First-principles data

## tetragonal TiAlN2(110) [rock salt (100)] on top of γ-Li3PO4(101), lattice match 2
r2SCAN+rVV10 results
remark: this method failed a lab check: work of separation
work of separation: 0.921 J/m²

## A15 Nb3Te(110) on top of hexagonal Ti2InN(0001)
r2SCAN+rVV10 results
work of separation: 4.03 J/m²
shortest distance across: 2.38 Å
contact potential: -1.33 eV